DFT results

When the reaction HBr(g) → HBr(surface, split or whole) on initially bare rutile TiO2(110) surface at HBr coverage of 5.2 nm⁻² (in-plane supercell area: 1.15 nm2) is calculated with rev-vdW-DF2//r²SCAN+rVV10 (remark: not checked against measurements; sensitive to the slab's thickness), the average reaction energy from zero to this coverage is -0.87 eV and the mean energy change of the reaction on going from 3.5 nm⁻² to this coverage is -0.31 eV.

When the reaction 1/2 H2(g) → H(surface) on initially bare Si(100), with buckled dimers (p(2×2)), after adsorbing 1.7 H per nm² (1.18 nm² cell) is calculated with rev-vdW-DF2//r²SCAN+rVV10 (remark: r2SCAN+rVV10 missed its lab check on metals), the average reaction energy from zero to this coverage is -0.91 eV.